Simulation summary

We ran r2SCAN on AlAuGaZr in Pmmm and found that its Au NQCC (absolute value) is 265 MHz and its Au NQR frequency ν_NQR (highest line) is 137 MHz.
When the point defect K(Ba) in BaO₃Zn₂ in Immm (in the growth limit that most favours this defect) is calculated with r2SCAN with HSE06 band edges (remark: further charges may be stable), the ΔEf(q = +1) with the Fermi energy at the VBM is 1.87 eV and the ΔEf(q = 0) with the Fermi energy at the VBM is 1.01 eV.
We ran r2SCAN on Y2Mg3Fe2 in Cmmm and found that its antiferromagnetic ordering temperature is 760 K, its molecular-field ordering temperature is 1440 K, its Weiss temperature θW is 1410 K and its spin-wave bandwidth is 821 meV.
We ran r2SCAN on α-strontium carbodiimide (calculated at 300 K) and found that its median heat-carrier speed in the least thermally conductive direction is 1.5 km/s and its median phonon scattering time for heat-carrying modes in the direction of poorest heat conduction is 13 ps.
When Rb₂Ni(H₂P₂O₇)₂·2H₂O in P-1 (calculated at 300 K) is calculated with r2SCAN+U, the 4ph percentage of the scattering rate of heat-carrying modes is 14 and the percentage contribution of tunneling to thermal conductivity is 39.
We ran r2SCAN on Ba₂InMg in Imm2 and found that its electric field gradient asymmetry η at the magnesium nucleus is 0.91.
We ran r2SCAN with spin–orbit coupling on brackebuschite (HMnO₉Pb₂V₂) and found that its MCA constant is 0.067 MJ/m³, its MAE is 0.081 meV per magnetic atom, its magnetocrystalline anisotropy field μ₀H_A is 0.70 T, its magnetic hardness parameter κ is 1.21 and its theoretical (BH)_max is 11 kJ/m³.
We ran r2SCAN on GeTi₂Zr in Cmcm (remark: The state that began with all its spins parallel has lost its moments, and lies 13 meV per spin above this order in r2SCAN, which is far less than parallel spins do in the model. So its spins don't follow the model, and none of these values can be relied on) and found that its antiferromagnetic ordering temperature is 102 K.
When Cr2MnZn in P4mm is calculated with r2SCAN with spin–orbit coupling, the MCA constant is -0.35 MJ/m³ and the MAE is -0.042 meV per magnetic atom.
When C₆N₆O₃ in P6₃/m is calculated with r2SCAN+rVV10, the square root of the c-axis mean-square displacement (MSD) of C at 298 K is 0.158 Å, the root-mean-square displacement of carbon perpendicular to the c axis at 298 K is 0.160 Å, the square root of the c-axis mean-square displacement (MSD) of O at 298 K is 0.182 Å, the root-mean-square displacement of oxygen perpendicular to the c axis at 298 K is 0.173 Å, the square root of the c-axis mean-square displacement (MSD) of N at 298 K is 0.196 Å and the root-mean-square displacement of nitrogen perpendicular to the c axis at 298 K is 0.182 Å.
When Sn-119 Moessbauer spectrometry of As₄GeHg₂Sn in I-4 is calculated with r2SCAN+rVV10, the principal EFG component Vzz at the Sn site is -0.57 ×10²¹ V/m².
When ScF3 in Pm-3m is calculated with SCAN, the C12 is 18.9 GPa and the C13 is 18.9 GPa.
We ran r2SCAN with HSE06 band edges on the point defect Sn(Bi) in bismuth vanadium tetraoxide (BiVO₄) in Pbcn (in the growth limit that most favours this defect) and found that its midgap formation energy is 0.99 eV.
We ran HSE06 with spin–orbit coupling on electrons as charge carriers in Se₄Sn₅Te in C2/m and found that its peak relaxation-time-normalized power factor at 600 K with S at least 100 μV K⁻¹ in absolute value is 41 ×10¹⁰ W/(m K² s).
When Ni₇Rh₂Y₃ in R-3m is calculated with r2SCAN with spin–orbit coupling, the orbital contribution to the Rh magnetic moment with spins oriented along the a axis is 0.044 μ_B.
We ran r2SCAN with HSE06 band edges on the point defect Gd(Nd) in PbFCl-type FNdS (in the growth limit that most favours this defect) and found that its ΔEf(q = +1) with the Fermi energy at the VBM is -0.01 eV and its ΔEf(q = 0) with the Fermi energy at the VBM is 0.05 eV.